SevenNet-0+D3(BJ) (machine-learned potential) predicts that monoclinic LaLuSc<sub>2</sub>O<sub>6</sub> (Pm, No. 6) has a lowest optical phonon frequency at Γ (imaginary shown as negative) of 38.96 cm^-1. DFT-PBE predicts that trigonal ordered In<sub>0.5</sub>Ga<sub>0.5</sub>N (P3m1, No. 156) (+1% biaxial strain in the (0001) plane) has a lowest optical phonon frequency at Γ (imaginary shown as negative) of 107.6 cm^-1.